Calculated properties

Crystal, Symmetry, Case, Theory, Remark, Result
zinc blende GaN doped with 8.33% Gd on the cation sites, -, "stress-free, one quasi-random Ga44Gd4N48 cell", DFT (r2SCAN), not checked against measurements, lattice constant a 4.567 angstrom
SiF* on Ni-terminated δ-Ni2Si(100) (b < a < c), -, 1.05 nm² cell, optB88-vdW//rev-vdW-DF2, not checked against measurements; the surface itself rearranges; at best metastable in rev-vdW-DF2, "adlayer energy of formation normalized per adsorbate, 15.3 adsorbates per nm², reference gases HF, SiH4 and H2 -1.12 eV"
"thermal ALD of Mo on Mo(110) from Mo(C6H6)(CO)3, then O3, then H2", -, "doses: 10 Pa for 2 s then 100 Pa for 10 s then 100 Pa for 10 s, with 5 s purges", a mean-field microkinetic model on rev-vdW-DF2 (worse than guessing on published processes), "this model missed its lab check; the model has no sink for the precursor's carbon, so any that stays limits growth; saturation is unsure, as dense layers rebuild the surface; self-limited growth, with solid MoO2 favoured", net areal density of Mo atoms added per cycle at 300 °C 2.4 atoms/nm²
hafnium interstitial in amorphous Ti42C17N41, -, "relaxed from the largest voids, mean over sites", DFT (r2SCAN), a learned potential made the glass, net Bader charge on Hf in the relaxed resting position 2.17 e; volume enclosed by the zero-flux surfaces around Hf at its equilibrium site 12.3 Å^3; magnetic moment of Hf at its equilibrium site 0.0 μ_B; relaxed NN distance around Hf 2.08 angstrom
an isolated pair of neutral Ne and Si atoms, -, "lowest electronic state found, head-on collision, by centre-of-mass energy", scalar-relativistic CCSD(T), not checked against measurements, classical turning point at 1000 eV 0.3417 angstrom; classical turning point at 3000 eV 0.2087 angstrom
the gas-phase dissociation SiMe2Br2⁺ → SiMe2Br⁺ + Br, -, -, ωB97M-V//ωB97X-D3(BJ), not checked against measurements, E_diss at 0 K 1.01 eV
P substituting for one Ni atom at a depth of 2.1 Å in Al/Ni-terminated NiAl(110), -, -, rev-vdW-DF2, -, P height above the topmost atoms of the clean surface -1.64 angstrom; deviation of the phosphorus atom from the regular lattice position 0.58 angstrom; distance from the phosphorus atom to its nearest nickel neighbor 2.40 angstrom; distance from the phosphorus atom to its nearest aluminum neighbor 2.51 angstrom; Bader effective charge of P -1.47 e; largest shift in a host atom's position 0.55 angstrom
non-crystalline InGaZnO4 formed by cooling at 3 kelvin per picosecond, -, "O atom (bonded to 1 In, 1 Ga and 1 Zn; 1.74 Å from the defect) at interstitial H (charge -1; as a hydroxyl; nearest metals Ga at 2.4 Å, Zn at 2.5 Å, Zn at 2.6 Å, In at 2.7 Å and In at 2.8 Å)", LAK on r2SCAN geometries, "such values missed their lab check; a learned potential made the glass; metals trap two of the electrons, and in HSE06 such forms are almost never as stable as charge +1; includes a lasting rearrangement of the glass; the sign means little, as η is near 1", nuclear quadrupole coupling constant C_Q of ¹⁷O -3.76 MHz
the gas-phase abstraction SiHCl3 + H → SiCl3 + H2, -, -, ωB97M-V//ωB97X-D3(BJ), -, quantum tunnelling correction factor at 100 °C from the Eckart model for the highest transition state 2.1; quantum tunnelling correction factor at 200 °C from the Eckart model for the highest transition state 1.6; quantum tunnelling correction factor at 300 °C from the Eckart model for the highest transition state 1.4; quantum tunnelling correction factor at 400 °C from the Eckart model for the highest transition state 1.3
polar orthorhombic (Pca21) Hf0.5Zr0.5O2 with Y on 12.5% of the cation sites and compensating vacancies on 3.12% of the O sites, -, "(111) film at -2% biaxial strain, one quasi-random Hf14Zr14Y4O62 cell", r2SCAN+rVV10, -, "mean Y charge state from Bader partitioning, positive for electron loss 2.24 e; mean Hf charge state from Bader partitioning, positive for electron loss 2.72 e; mean Zr charge state from Bader partitioning, positive for electron loss 2.68 e; mean O charge state from Bader partitioning, positive for electron loss -1.36 e"
Cl-terminated Si0.75Ge0.25(001)-(2×1) at the in-plane lattice parameter of Si (−1.0% strain), -, "reaction SiH4(g) + Cl* → H* + SiH3Cl(g) (exchange with a surface group; the two bonds swap partners) at a surface Si atom, 2.36 nm² cell", ωB97M-V//r2SCAN+rVV10, not checked against measurements; one random arrangement of the alloy, "adsorption energy of the reactant before it reacts (negative values mean binding) -0.15 eV; reaction energy from separated reactants to separated products -0.02 eV; reaction energy from separated reactants to adsorbed products, before desorption -0.13 eV"
Ta4N5, "I4/m, no. 87", r2SCAN structure, r2SCAN + Boltzmann transport with a constant mean free path, this method missed its lab check; so anisotropic that a polycrystal's value can lie far from the mean, "ordinary RH at 295 K (H ∥ a, low-field limit, negative if electron-like) -2.36 ×10⁻¹⁰ m³/C; low-field ordinary Hall coeff. (295 K, B ∥ c, n-type negative) -13.9 ×10⁻¹⁰ m³/C; direction-averaged initial slope dρ_H/dB of the ordinary Hall resistivity at 295 K (negative if electron-like) -6.21 ×10⁻¹⁰ m³/C"
4H-SiC, -, Ta in an interstitial position (Ta_i), r2SCAN with HSE06 band edges, a lower state may be missing; a charge may not be stable, most positive stable charge 5 e
clean Ru(0001), -, "reaction CoCp2 → C10H9Co* + H* (by C-H scission; CoCp2 = bis(cyclopentadienyl)cobalt), 1.01 nm² cell", r2SCAN+rVV10, not checked against measurements, reaction energy from the separated reactants to the adsorbed products -2.55 eV
SrPd2As2, I4/mmm, r2SCAN structure, r2SCAN with spin–orbit coupling, -, average Fermi velocity 6.98 ×10⁵ m/s
"hydroxylated monoclinic HfO2(-111), with 2.3 terminal OH and 2.3 bridging OH per nm²", -, "surface Hf atom (bonded to 6 O, and to N of the adsorbate; 1.8 Å below the adsorbate-free surface's top heavy atom; one of 2 alike) beside reacted Hf(NMe2)4 (split into C6H18HfN3 (on Hf and O) and C2H7N (with H from the slab, with no bond to the surface)), coverage 0.76 per nm²", HSE06 ΔSCF on r2SCAN+rVV10 geometries, "its lab check passed, but had no case like this; other products may be lower; less sure for a transition metal in a compound", hafnium 4f7/2 core-electron binding energy shift (ΔCEBE) from the same level in the substrate 0.00 eV